Mg3ZnO4 [P3m1] by DFT (LDA) -> hole mass (harmonic mean over directions) 1.002 m_e
ZrHfC2O8 [I-4m2], under 1.5 GPa by DFT-PBE (remark: doubtful: the k-points may have missed a band edge, or a crossing of bands) -> hole mass (harmonic mean over directions) 2.140 m_e
WMo3S8 [Pmm2], +0.75% biaxial strain in the (010) plane by r2SCAN+D3(BJ) -> hole mass (harmonic mean over directions) 0.678 m_e, energy relative to the unstrained cell 1.694 meV/atom, mean in-plane stress, positive in tension 2.181 GPa
GeSi7C8 [P3m1], +2% uniaxial strain along [0001], other dimensions held by rVV10 -> hole mass (harmonic mean over directions) 0.589 m_e, energy relative to the unstrained cell 6.646 meV/atom, uniaxial stress, positive in tension 9.663 GPa